First-principles data

HfF4(-111) surface, top Hf atom (originally bonded to 6 F) carrying 2 acac (the surface has 2 F fewer), 1.78 nm² surface cell by r2SCAN+rVV10 => q_Bader(Hf) 2.86 e, net Bader charge of all ligands -1.16 e, Δz(Hf), outward positive 0.14 Å, smallest bond length linking the hafnium atom to the surface 2.19 Å, Nb(Hf–surface), remaining 4
fluorinated monoclinic HfO2(-111), with 18.3 F per nm², top Hf atom (originally bonded to 6 F; already out on the surface, 6.3 Å from its lattice site) carrying 4 C2H5 (the surface has 4 F fewer), in a rebuilt form of the surface, 1.31 nm² cell by r2SCAN+rVV10 (remark: includes a rearrangement of the surface; the surface has many rebuilt forms, and lower ones may exist; the surface is metastable, as it has a lower form) => q_Bader(Hf) 2.28 e, net Bader charge of all ligands -1.92 e, Δz(Hf), outward positive 0.20 Å, smallest bond length linking the hafnium atom to the surface 2.09 Å, Nb(Hf–surface), remaining 1